Computed values

When cubic tungsten(VI) oxide (biaxially strained by +1.2% in the (111) plane) is calculated with DFT-r2SCAN, the total energy per atom referenced to zero strain is 3.934 meV/atom and the ⟨σ∥⟩ (tension positive) is 3.828 GPa.
We ran MACE-MPA-0 (machine-learned potential) on LaFe2C2 in #139 ((001)-plane biaxial strain: +4.5%, cell clamped out of plane) and found that its total energy per atom referenced to zero strain is 47.01 meV/atom and its ⟨σ∥⟩ (tension positive) is 13.12 GPa.
We ran DFT-PBEsol on Ag2O3 (disilver trioxide) in #43 (biaxially strained by -2% in the (100) plane) and found that its total energy per atom referenced to zero strain is 5.242 meV/atom and its ⟨σ∥⟩ (tension positive) is -3.461 GPa.
We ran DFT-PBEsol on Cu3Sc3SiSe8 in #81 (biaxially strained by -1.2% in the (001) plane) and found that its total energy per atom referenced to zero strain is 0.486 meV/atom and its ⟨σ∥⟩ (tension positive) is -0.278 GPa.
When NbCuNi6 in #65 (biaxially strained by -3% in the (001) plane) is calculated with PET-OMAD-S (machine-learned potential), the total energy per atom referenced to zero strain is 23.21 meV/atom and the ⟨σ∥⟩ (tension positive) is -10.93 GPa.
We ran DFT-r2SCAN on Ba3In2O6 in #139 (+4.5% [110]/[001] shear strain) and found that its total energy per atom referenced to zero strain is 4.505 meV/atom and its σ_shear is 1.844 GPa.
When 1T-hafnium diselenide (biaxially strained by +0.75% in the (0001) plane) is calculated with r2SCAN+rVV10, the total energy per atom referenced to zero strain is 1.221 meV/atom and the ⟨σ∥⟩ (tension positive) is 1.087 GPa.
We ran Stillinger-Weber (force field) on Zn2STe in P-4m2 (-1.6% uniaxial strain along [001]) and found that its total energy per atom referenced to zero strain is 1.222 meV/atom and its uniaxial normal stress (compression negative) is -1.004 GPa.
We ran BEEF-vdW on In3Ga2As4Sb in #160 (biaxially strained by +2% in the (0001) plane) and found that its total energy per atom referenced to zero strain is 6.574 meV/atom and its ⟨σ∥⟩ (tension positive) is 1.783 GPa.
When PtNi5 in #187 (biaxially strained by -1.5% in the (0001) plane) is calculated with MEAM (force field), the total energy per atom referenced to zero strain is 7.462 meV/atom and the ⟨σ∥⟩ (tension positive) is -7.003 GPa.
We ran GFN1-xTB (tight binding) on GaAs (gallium(III) arsenide) (+0.75% [110]/[001] shear strain) and found that its total energy per atom referenced to zero strain is 0.145 meV/atom and its σ_shear is 0.265 GPa.
When B2 cobalt aluminide in #221 (biaxially strained by +3% in the (111) plane) is calculated with MACE-MPA-0 (machine-learned potential), the total energy per atom referenced to zero strain is 25.16 meV/atom and the ⟨σ∥⟩ (tension positive) is 10.90 GPa.